compound, symmetry, case, method, remark, result
CH3NH2 adsorbed on Si-terminated tetragonal WSi2(112), -, -, detailed balance with unit sticking on rev-vdW-DF2, this method missed its lab check on binding energies, log10 of the rate constant for desorption in s⁻¹ at 200 °C 4.0; log10 of the rate constant for desorption in s⁻¹ at 300 °C 6.2; log10 of the rate constant for desorption in s⁻¹ at 400 °C 7.7
a-InGaZnO (In:Ga:Zn = 3:1:2), -, "Ga atom (bonded to 4 O; 3.42 Å from the defect) at an O vacancy holding two H (charge +2; as one H on metal and a hydroxyl; the missing O was bonded to 4 In; nearest metals In at 2.0 Å, In at 2.2 Å, In at 2.3 Å, In at 2.5 Å and Ga at 3.5 Å)", HSE06 on r²SCAN geometries, such values missed their lab check; a learned potential made the glass; includes a lasting rearrangement of the glass, ⁷¹Ga quadrupolar coupling constant C_Q 26.9 MHz
bare (100)-oriented TiN surface, -, "ordered monolayer of the amine C18H39N (R-NH2 → RNH2*, R = octadecyl), Γ = 4.48 molecules nm⁻², 2/cell", optB88-vdW on rev-vdW-DF2 geometries, not checked against measurements, reaction energy per molecule relative to the uncoated surface and gas-phase molecules (negative = favorable) -2.96 eV
ThCr2Si2-type SrCo2Si2, I4/mmm, r2SCAN structure, LAK, -, areal ballistic conductance for transport normal to the (001) plane 0.374 ×10¹⁵ S/m²; areal ballistic conductance for transport normal to the (100) plane 0.315 ×10¹⁵ S/m²; areal ballistic conductance for transport normal to the (110) plane 0.316 ×10¹⁵ S/m²; areal ballistic conductance for transport normal to the (101) plane 0.342 ×10¹⁵ S/m²; areal ballistic conductance for transport normal to the (111) plane 0.325 ×10¹⁵ S/m²
rock salt GaN with Mg on 8.33% of the cation sites and Nb on 4.17% of the cation sites, -, "stress-free, one quasi-random Ga42Mg4Nb2N48 cell", r²SCAN+rVV10, -, average QTAIM atomic charge of Ga 1.75 e; average QTAIM atomic charge of Nb 2.50 e; average QTAIM atomic charge of Mg 1.72 e; average QTAIM atomic charge of N -1.78 e
"free-standing (110)-oriented film of polar orthorhombic HfO2 (Pmn21, 5 cation layers thick)", -, "indexing cell 3.4 × 5.1 × 3.8 Å, biaxial strain: -3%, adsorbates: none", one-shot HSE06 on r²SCAN+rVV10 orbitals and geometries, not checked against measurements, "surface energy per unit area (mean of both faces, relative to the equally strained crystal) 1.09 J m-2; relative energy (unstrained monoclinic P21/c bulk taken as zero) 495.9 meV per cation; E_bulk(parent crystal, same strain) − E_bulk(monoclinic P21/c, unstrained) 196.0 meV per cation"
TiN(001)/a-ZrO2/TiN(001) MIM structure with 5.2 added oxygen atoms per nm², -, Zr atom (bonded to 7 O at 1.99 to 2.79 Å; bonded to the added O; 3.6 Å into the amorphous ZrO2 from the electrode's outer plane) at interstitial O (1.7 Å into the amorphous ZrO2 from the electrode's outer plane) in a stack, LAK ΔSCF on r²SCAN geometries, atoms' shifts narrowly missed their lab check; one small model of the interface; includes a wider rearrangement of the stack; atoms move off their sites; the shift's zero is unsure by a few tenths of an eV, Zr 3d core-level shift (CLS) referenced to the average binding energy 3 to 5.5 Å from the metal in amorphous ZrO2 with the defect absent -0.51 eV
gas-phase reaction SbCl2(NH2) → SbCl2 + NH2, -, -, a collision-limit estimate on ωB97M(2)//PBE0-D3(BJ), not checked against measurements, upper bound on log10(k∞/s⁻¹) at 200 °C -14.1; upper bound on log10(k∞/s⁻¹) at 300 °C -8.6; upper bound on log10(k∞/s⁻¹) at 400 °C -4.8
NiSi, "Pnma, no. 62", "unsupported 0.84-nm-thick nanosheet with (001) faces, made, atomic layers: 12, termination: Si on Ni (both surfaces), as-cut outer layer spacing: 0.59 Å, adsorbate: N (ordered, top surface), coverage: 5.9 atoms/nm²", PBEsol on rescaled r²SCAN geometries, this method missed its lab check on elements' work functions, work function Φ averaged over both faces 4.72 eV
Rh(111): cyclo[C(CH2CH3)CH2CH2CH2CH]* → cyclo[C(CH2CH3)CH2CH2CHCH]* + H*, -, -, r²SCAN+rVV10//rev-vdW-DF2, not checked against measurements; the slab's lower magnetic state isn't used, reaction energy with each species adsorbed separately -0.49 eV
N interstitial at the coincidence-site-lattice interface between RuAl(110) and Ti-terminated TiN(111), -, "most stable interstitial site, 1.64 nm² per solute atom, 13:21 coincidence of surface unit cells, 11.3° in-plane rotation, strain in TiN of 1.7% and -1.2%", r2SCAN meta-GGA, "not checked against measurements; an idealized interface, with no sites tried inside the TiN", energy change on segregation from an interstitial site in bulk RuAl (negative if energetically favourable) -2.30 eV
W(NtBu)2(NMe2)2 adsorbed on amorphous SiO2 with 4.1 Si-CH3 per nm², -, "intact molecule, surface coverage 0.34 nm^-2", r²SCAN+rVV10, "one small patch, and a learned potential made the glass", "deformation energy of the surface 0.02 eV; molecular deformation energy on adsorption 0.03 eV; interaction term of the adsorption energy, with adsorbate and surface in their deformed geometries -0.91 eV; non-local van der Waals contribution to the adsorption energy -0.67 eV"
the reaction Mo(N(CH3)2)4* → Mo(N(CH3)2)3* + N(CH3)2* on Si-terminated Mo3Si(110), -, -, optB88-vdW//rev-vdW-DF2, "the same calculation in rev-vdW-DF2 missed its lab check; an adsorbed state has a lower form, perhaps behind a barrier; no saddle was found on the path", "maximum energy along the proposed reaction path, relative to the adsorbed reactant 0.24 eV"
amorphous In-Ga oxide (In:Ga = 1:1), -, "Ga atom (bonded to 4 O; 3.44 Å from the defect) at interstitial H (charge -1; as a hydroxyl; nearest metals In at 2.6 Å, In at 2.7 Å, Ga at 2.8 Å, In at 2.8 Å and In at 3.0 Å)", LAK on r²SCAN geometries, "such values missed their lab check; a learned potential made the glass; the structure isn't a minimum in HSE06; metals trap two of the electrons, and in HSE06 such forms are almost never as stable as charge +1; includes a lasting rearrangement of the glass", ⁷¹Ga quadrupolar coupling constant C_Q 19.9 MHz
elementary step IrCl3* + H* → IrCl2* + HCl* on Ir(111), -, -, harmonic transition-state theory on r²SCAN+rVV10//rev-vdW-DF2, "the same calculation in rev-vdW-DF2 missed its lab check on barriers; a bond is so stretched that an adsorbate may be little more than its pieces; only an estimate, as no saddle converged", "log10 of the reverse rate constant in s⁻¹ at 300 °C, per site at unit coverages 10.6"
bare W(110), -, "reaction Zr(NMe2)4 → C8H23N4Zr* + H* (by C-H scission; Zr(NMe2)4 = tetrakis(dimethylamido)zirconium) at a full inhibitor layer of acetylacetone (enol) (bound by Hacac → C5H7O2* + ½ H2; 2.7 per nm²), 1.48 nm² cell, gas at 10 Pa", transition-state theory on r²SCAN+rVV10, not checked against measurements; an unconfirmed saddle; with estimated vibrations, Arrhenius activation energy of the surface reaction starting from the adsorbed state at 250 °C 1.83 eV; log10 of the frequency factor for reaction of the adsorbed molecule in s⁻¹ at 250 °C 8.0; base-10 logarithm of the unimolecular rate constant from the adsorbed state in s⁻¹ at 250 °C -9.7; lg of the reactive collision probability at the surface at 250 °C -22.2